Computed values

We ran TPSS on MgSc2TiO [P4/mmm] and found that its near-Fermi-level density of states (DOS, window half-width ≈ 0.2 eV) is 0.732 states/eV per atom.

We ran r2SCAN-L on TaZr2S2Se4 [P3m1] and found that its near-Fermi-level density of states (DOS, window half-width ≈ 0.2 eV) is 0.401 states/eV per atom.

We ran HISS on intermetallic Ni2AgCu5 [C2/m, monoclinic] (+2% isotropic strain within the (010) plane) and found that its near-Fermi-level density of states (DOS, window half-width ≈ 0.2 eV) is 0.217 states/eV per atom, its spin polarization P close to the Fermi level is -7.17 % and its largest local spin magnetic moment μ_spin is 0.963 μ_B.

We ran hybrid DFT (HSE06) on LaRhPtSi2 [P4/nmm] and found that its near-Fermi-level density of states (DOS, window half-width ≈ 0.2 eV) is 0.276 states/eV per atom.

When intermetallic CoRh4 [I4/m, tetragonal] is calculated with PBEsol+SOC, the near-Fermi-level density of states (DOS, window half-width ≈ 0.2 eV) is 1.415 states/eV per atom, the largest local spin magnetic moment μ_spin is 1.627 μ_B and the magnitude of the largest atomic orbital magnetic moment is 0.082 μ_B.

When Y3Ru2Al [P4/mmm] (on the lattice of Y3Ru2In) is calculated with DFT (LDA), the near-Fermi-level density of states (DOS, window half-width ≈ 0.2 eV) is 0.546 states/eV per atom.

We ran DFT-PBEsol on LaYSbBi [R3m] and found that its near-Fermi-level density of states (DOS, window half-width ≈ 0.2 eV) is 0.164 states/eV per atom and its average electron speed at the Fermi level is 6.056 10⁵ m/s.

We ran r2SCAN-L on CeCoGeH [P4/nmm, tetragonal] (-0.8% isotropic strain within the (110) plane) (remark: doubtful: the average over energy may be far from the value at the Fermi level itself, and can even change the other way) and found that its near-Fermi-level density of states (DOS, window half-width ≈ 0.2 eV) is 1.112 states/eV per atom.

When PbSiCSn [Pmm2] (on the lattice of GeSiCSn) is calculated with DFT (LDA), the near-Fermi-level density of states (DOS, window half-width ≈ 0.2 eV) is 0.239 states/eV per atom.

When CaLaGaSi [Amm2] is calculated with DFT (LDA), the near-Fermi-level density of states (DOS, window half-width ≈ 0.2 eV) is 0.485 states/eV per atom and the average electron speed at the Fermi level is 2.994 10⁵ m/s.

We ran DFT-PBEsol on intermetallic Ir7Sn [Fm-3m, cubic] (in the Ir7Al lattice) (remark: doubtful: the average over energy may be far from the value at the Fermi level itself, and can even change the other way) and found that its near-Fermi-level density of states (DOS, window half-width ≈ 0.2 eV) is 0.735 states/eV per atom.

We ran DFT (r2SCAN) on Ge2MnTe4 [R-3m, rhombohedral] and found that its near-Fermi-level density of states (DOS, window half-width ≈ 0.2 eV) is 0.417 states/eV per atom, its spin polarization P close to the Fermi level is 59.48 % and its largest local spin magnetic moment μ_spin is 3.895 μ_B.